hydroxylated monoclinic HfO2(-111), with 2.3 terminal OH, 2.3 bridging OH and 2.3 H2O per nm², recoil ejection of H from the surface, kick along the outward normal to the H atom, which has 1 H-O bond to the surface and is outermost, 1.31 nm² cell at 0 K, one trajectory after a recoil of 5.961 eV | r2SCAN molecular dynamics | perpendicular kinetic energy E⊥ of H at 1.68 fs 4.14 eV | perpendicular kinetic energy E⊥ of H at 3.88 fs 1.56 eV | perpendicular kinetic energy E⊥ of H at 7.79 fs 0.41 eV | perpendicular kinetic energy E⊥ of H at 14.72 fs 0.25 eV | perpendicular kinetic energy E⊥ of H at 22.02 fs 0.25 eV | perpendicular kinetic energy E⊥ of H at 29.37 fs 0.25 eV
Si(110) with H beyond one per top Si atom, the excess being 1.6 per nm², recoil ejection of H from the surface, kick along the outward normal to the H atom, which has 1 H-Si bond to the surface and is outermost, 1.25 nm² cell at 0 K, one trajectory after a recoil of 3.901 eV | r2SCAN molecular dynamics | perpendicular kinetic energy E⊥ of H at 2.07 fs 2.86 eV | perpendicular kinetic energy E⊥ of H at 4.69 fs 1.43 eV | perpendicular kinetic energy E⊥ of H at 8.47 fs 0.64 eV | perpendicular kinetic energy E⊥ of H at 13.69 fs 0.32 eV